Computed values

the intermediate in the aqueous oxidation of the Si-Si bond of SiF-Si under the dimer of a nine-atom cage cut from Si(100) and capped with H (a cluster model of silicon) by H2O2 (3 further explicit waters, etchant at 1 mol/L, multistep oxidation; at this point: adduct) was studied in B3LYP-D4/C-PCM, where its silicon–silicon separation along the bond to the leaving group equals 2.442 Å, its new Si–O bond length equals 1.777 Å and its angle between the newly formed bond and the leaving-group bond equals 81 deg.